Computed values

Within transition-state theory on optB88-vdW//r²SCAN+rVV10 (no better than guessing on published processes), the initial uptake of tetrakis(dimethylamido)hafnium after the inhibitor (dimethylamino)trimethylsilane (100 Pa; a layer with a one-molecule gap in each cell wherever it stays) on bare Mo(110) as against amorphous HfO₂ with 6.7 × 10¹⁴ OH/cm² (precursor gas at 10 Pa) (remark: r2SCAN+rVV10 missed its lab check on sticking probabilities; first steps on ideal surfaces, not a film's selectivity; one patch of a glass that a learned potential made; this approach missed its lab check on selectivity; uptake on HfO2 is rough; uptake on Mo(110) may be too high) is found to have a log10(R_Mo(110)/R_HfO₂) for uptake at 150 °C of 0.0 and a log10(R_Mo(110)/R_HfO₂) for uptake at 250 °C of 0.1.